DFT results

| Crystal | Case | Theory | Remark | Result |
|---|---|---|---|---|
| one H$_2$S molecule on free-standing monolayer h-BN with a 13-atom hole of the three rings about one B, singly H-terminated at all 9 rim atoms | in its physisorption well | HSE06-D3(BJ) on r2SCAN+rVV10 geometries | - | theoretical electronic bandgap at the Gamma point (periodic sheet, 92 atoms) 5.49 eV |
| a-Ga-Zn-O (cation ratio Ga:Zn = 2:1) | O atom (bonded to 1 Ga and 2 Zn at 1.81 to 2.01 Å), defect-free, quenched sample 4 | r2SCAN with semicore states | such values missed their lab check; a learned potential made the glass | ¹⁷O quadrupolar coupling constant C_Q 5.44 MHz |
| transition state of the gas-phase reaction Hf(CH3)2Cp2 + HOSiH2OSiH2OH → Hf(OSiH2OSiH2OH)(CH3)2Cp + CpH | singlet path, step 2 of 2; path: direct proton transfer from the second OH; second reactant: a molecular model of a pair of neighbouring silanols; surface modeled: silica | ωB97X-D3(BJ) | - | Hf-C bond length (bond that breaks during the reaction) 3.30 angstrom; Mayer bond index of the Hf-C bond that the reaction cleaves 0.23; H-O distance (shorter bond that the reaction breaks) 1.20 Å; H-O Mayer bond order (shorter bond that the reaction breaks) 0.46; H-O distance (longer bond that the reaction breaks) 5.08 Å; H-O Mayer bond order (longer bond that the reaction breaks) 0.00 |
| a-InGaZnO (In:Ga:Zn = 3:2:1) | Ga atom (neighbours O at 1.86, 1.87, 1.99 and 2.04 Å; H at 1.67 Å; nearest metal Zn at 2.85 Å; 1.67 Å from the defect) at interstitial H (charge -1; as H on metal; nearest metals Ga at 1.7 Å, Zn at 1.7 Å, Ga at 2.4 Å, In at 2.9 Å and In at 2.9 Å) | HSE06 on r2SCAN geometries | such values missed their lab check; a learned potential made the glass; usually not the lowest form at this charge; the sign means little, as η is near 1 | ⁷¹Ga quadrupole coupling C_Q (eQV_zz/h) -23.8 MHz; electric-field-gradient (EFG) asymmetry η 1 |